Simulation summary

Task: estimate the HSE12s result for Ti5Mo5Ge3Si3 (Cm).
Answer: density of states within about 0.4 eV of the Fermi energy 0.406 states/eV per atom

Task: estimate the BEEF-vdW result for MgYSc2Cu4 (R-3m).
Answer: density of states within about 0.4 eV of the Fermi energy 0.711 states/eV per atom

Q: What does r²SCAN+D3(BJ) give for HfTe2 (P63mc) (remark: doubtful)?
A: The density of states within about 0.4 eV of the Fermi energy is 0.183 states/eV per atom.

Q: What does r2SCAN meta-GGA give for Ni10AlIn5 (Immm)?
A: The density of states within about 0.4 eV of the Fermi energy is 0.572 states/eV per atom and the enthalpy of mixing ΔH_mix from the Cmmm end members Ni5Al3 and Ni5In3 is 10.40 meV atom⁻¹.

Task: estimate the DFT (PBEsol) result for a Cu(Ta) center (12-fold site) in Ta3B2 (P4/mbm) (8.33% Cu).
Answer: density of states within about 0.4 eV of the Fermi energy 0.322 states/eV per atom

Task: estimate the r2SCAN meta-GGA result for a neutral V(Ge) center (site 6 of 10) in Ge10Si5C (Pm) (64-atom cell).
Answer: density of states within about 0.4 eV of the Fermi energy 0.116 states/eV per atom

Task: estimate the HSE06 hybrid DFT result for Hf6PtIn2 (P-62m).
Answer: density of states within about 0.4 eV of the Fermi energy 0.645 states/eV per atom

Q: What does DFT (PBEsol) give for a neutral N(As) center (site 1 of 2) in In4NAs2Sb (R3m) (32-atom cell)?
A: The density of states within about 0.4 eV of the Fermi energy is 0.165 states/eV per atom.

Q: What does HSE06 hybrid DFT give for K2MnI3Cl3 (Fmm2)?
A: The density of states within about 0.4 eV of the Fermi energy is 0.125 states/eV per atom, the spin polarization near the Fermi level is 58.32 % and the maximum site-projected spin moment is 3.650 μ_B.

Q: What does HSE12 give for a neutral H(i) center in Hf6PtAl2 (P-62m) (27-atom cell)?
A: The density of states within about 0.4 eV of the Fermi energy is 0.470 states/eV per atom.

Task: estimate the r2SCAN meta-GGA result for a Sc(Ca) center in Ca2MgPd3Sb4 (P-4m2) (1 in 8).
Answer: density of states within about 0.4 eV of the Fermi energy 0.330 states/eV per atom

Q: What does DFT (PBEsol) give for V7Ru (Im-3m)?
A: The density of states within about 0.4 eV of the Fermi energy is 1.280 states/eV per atom.

Q: What does DFT-LDA give for Pb substituting for In (site 1 of 2) in Sc12In3Sn (P4/mmm) (1 in 6) (remark: doubtful: the average over energy may be far from the value at the Fermi level itself, and can even change the other way)?
A: The density of states within about 0.4 eV of the Fermi energy is 1.525 states/eV per atom.

Q: What does r2SCAN meta-GGA give for a Cl(S) center in Y4SeS2 (R-3m) (1 in 8)?
A: The density of states within about 0.4 eV of the Fermi energy is 0.557 states/eV per atom.

Q: What does HSE06 hybrid DFT give for Y3Ga2Sn2 (C2/m)?
A: The density of states within about 0.4 eV of the Fermi energy is 0.470 states/eV per atom, the shear modulus (VRH average) is 40.02 GPa, the Young's modulus (Voigt–Reuss–Hill average) is 101.0 GPa, the ν_VRH is 0.262, the longitudinal sound speed in the polycrystalline material is 4.482 km/s and the speed of sound (shear waves, polycrystal) is 2.546 km/s.

Task: estimate the r2SCAN meta-GGA result for Re substituting for Mn in MnZnGa2 (P4/mmm) (1 in 8).
Answer: density of states within about 0.4 eV of the Fermi energy 0.281 states/eV per atom, spin polarization near the Fermi level -3.73 %, net μ_spin per cell 2.105 μ_B and maximum site-projected spin moment 3.393 μ_B

Task: estimate the HSE06 hybrid DFT result for Hf substituting for V in A15 V3Pt (Pm-3n) (4.17% Hf).
Answer: density of states within about 0.4 eV of the Fermi energy 0.735 states/eV per atom

Q: What does HSE06 hybrid DFT give for a neutral C-on-N antisite (site 2 of 3) in HfNb5C3N3 (P3m1) (48-atom cell)?
A: The density of states within about 0.4 eV of the Fermi energy is 0.254 states/eV per atom.

Q: What does r2SCAN meta-GGA give for a neutral La(Ba) center (site 2 of 2) in Ba3LaSn2O9 (P-3m1) (30-atom cell)?
A: The density of states within about 0.4 eV of the Fermi energy is 0.595 states/eV per atom.

Task: estimate the DFT (PBEsol) result for a B(N) center in ZrTa2N (P4/nmm) (1 in 8).
Answer: density of states within about 0.4 eV of the Fermi energy 0.642 states/eV per atom

Task: estimate the BEEF-vdW result for TiNb5Ge2 (Amm2).
Answer: density of states within about 0.4 eV of the Fermi energy 0.777 states/eV per atom

Q: What does MS1 give for MnCu3N (Pm-3m)?
A: The density of states within about 0.4 eV of the Fermi energy is 0.560 states/eV per atom, the spin polarization near the Fermi level is -33.60 % and the maximum site-projected spin moment is 4.144 μ_B.

Q: What does MS-PBEl give for a Hf(W) center in WFePt2 (P4/mmm) (1 in 8)?
A: The density of states within about 0.4 eV of the Fermi energy is 0.559 states/eV per atom, the spin polarization near the Fermi level is -23.79 %, the net μ_spin per cell is 27.39 μ_B and the maximum site-projected spin moment is 3.144 μ_B.

Q: What does rVV10 give for Fe3Ni2Cu (C2)?
A: The density of states within about 0.4 eV of the Fermi energy is 1.004 states/eV per atom, the spin polarization near the Fermi level is -41.09 % and the maximum site-projected spin moment is 2.506 μ_B.

Task: estimate the r2SCAN meta-GGA result for a Cu(Mn) center (site 1 of 3) in MnGa (R-3m) (1 in 13).
Answer: density of states within about 0.4 eV of the Fermi energy 0.538 states/eV per atom, spin polarization near the Fermi level -51.96 %, net μ_spin per cell 39.04 μ_B and maximum site-projected spin moment 3.565 μ_B

Task: estimate the r2SCAN meta-GGA result for a neutral V(Rh) center in Zr4RhGa (I422) (24-atom cell).
Answer: density of states within about 0.4 eV of the Fermi energy 0.969 states/eV per atom

Task: estimate the optPBE-vdW result for a Ta(Zr) center in LaZrSi (P4/nmm) (1 in 8).
Answer: density of states within about 0.4 eV of the Fermi energy 1.160 states/eV per atom

Q: What does r²SCAN+rVV10 give for a neutral Li(i) center in TaSn2SSe5 (Cm) (27-atom cell)?
A: The density of states within about 0.4 eV of the Fermi energy is 0.275 states/eV per atom.

Q: What does r2SCAN meta-GGA give for Ni substituting for Si in fluorite-type CoSi2 (Fm-3m) (1 in 32)?
A: The density of states within about 0.4 eV of the Fermi energy is 0.388 states/eV per atom.

Q: What does HSE06 hybrid DFT give for MoP (P3m1)?
A: The density of states within about 0.4 eV of the Fermi energy is 0.319 states/eV per atom.

Q: What does HSE06 hybrid DFT give for a neutral Cu vacancy in SrCuGe (P-6m2) (24-atom cell)?
A: The density of states within about 0.4 eV of the Fermi energy is 0.457 states/eV per atom.

Q: What does r²SCAN+SOC give for Rh2Pd7 (P-31m)?
A: The density of states within about 0.4 eV of the Fermi energy is 1.678 states/eV per atom.